Simulation summary

amorphous InGaZnO4 of low density (5.24 g/cm³), Zn atom (bonded to 4 O; 3.33 Å from the defect) at an O vacancy (charge +2; the missing O was bonded to 1 Ga and 2 Zn; nearest metals Zn at 1.9 Å, Zn at 2.0 Å, Ga at 2.2 Å, Zn at 3.3 Å and Ga at 3.5 Å) by HSE06 on r2SCAN geometries (remark: such values missed their lab check; a learned potential made the glass) -> quadrupole coupling C_Q of ⁶⁷Zn -19.9 MHz
α-quartz SiO2(10-10) with 7.6 vicinal silanols per nm², band of the O-H stretch of weakly hydrogen-bonded OH bonded to Si (5 modes per cell), 1.3 nm² cell by r2SCAN+rVV10 (remark: such values missed their lab check in r2SCAN+rVV10; rough for a hydrogen-bonded group) -> anharmonic wavenumber (Morse estimate) 3418 cm-1